DFT results

BaAlPO3F2 (P-62c, hexagonal) was studied in PBEsol, where its E_form equals -2.52 eV per atom.
Within PBEsol, AlB5N6 (P3m1, trigonal) (+1% uniaxial strain along [1-100]) is found to have a calculated lowest direct bandgap of 4.522 eV.